Task: estimate the r2SCAN result for the (10-12) surface of Ba3CrS5 [P63/mcm] (remark: perhaps lowered by a distortion).
Answer: surface energy 0.54 J/m2

Task: estimate the r2SCAN+rVV10 result for the (103) surface of Cd4TeSeS2 [I-42m].
Answer: surface energy 0.61 J/m2

Q: What does r2SCAN give for a (210)-oriented surface of MoW$_{4}$ [No. 87]?
A: The surface energy is 3.63 J/m2.

Q: What does r2SCAN give for a (130)-oriented surface of Sm$_{16}$AsS$_{15}$ [No. 47]?
A: The surface energy is 0.93 J/m2.